DFT results

Crystal & Symmetry & Case & Functional & Plasma frequency ω$_p$ of the free electrons [eV] \\
\hline
orthorhombic CaGaAl & No. 62 & wavelength: 260, thickness: 10 & r2SCAN, from the optical spectrum & 2.88 \\
cubic PtGaGe & No. 216 & wavelength: 300, thickness: 10 & PBEsol, from the optical spectrum & 6.75 \\